Ag2 Cu1 Pt3 [P-3m1, trigonal], (0001) slab, sites: 1; RPA, on RPBE's structures; oxygen adsorption energy in the random phase approximation: 1.21 eV; adsorption energy of OH in the random phase approximation: 0.74 eV; atomic oxygen adsorption energy minus OH adsorption energy within the random-phase approximation (RPA): 0.47 eV
As1 Pd1 Te1 [P2<sub>1</sub>3, cubic], (100) slab, sites: 1; RPA, on RPBE's structures; oxygen adsorption energy in the random phase approximation: 1.28 eV; adsorption energy of OH in the random phase approximation: 0.21 eV; atomic oxygen adsorption energy minus OH adsorption energy within the random-phase approximation (RPA): 1.07 eV